First-principles data

formula	symmetry	method	result
NaInCr₂O₈·2H₂O	C2/m	r2SCAN	2p orbital population per O atom (occupied states) 4.8; occupied O 2p band centre relative to the VBM -2.19 eV; 1s orbital population per H atom (occupied states) 0.3; occupied H 1s band centre relative to the VBM -7.14 eV
In1 Se2	C2/m	r²SCAN+rVV10	B/G 2.29; longitudinal speed of sound 3.04 km s⁻¹; shear-wave speed cs 1.60 km s⁻¹; average sound velocity 1.79 km s⁻¹; Debye temp. 179 K; lower limit of lattice thermal conductivity 0.39 W/m·K